DFT results

When Cu2InAlSe3S in P1 is calculated with LDA, the formation energy is -0.59 eV per atom.

We ran PBEsol on monoclinic BiScSe3 in P21/m, no. 11 and found that its volume is 27.1 Å³ per atom.

When orthorhombic In2Sc2LuN5 in Imm2, no. 44 is calculated with r2SCAN, the formation energy is -1.24 eV per atom.

We ran TPSS on trigonal Ta2LiNaS4 in P-3m1, no. 164 and found that its mean electron effective mass is 0.51 electron masses.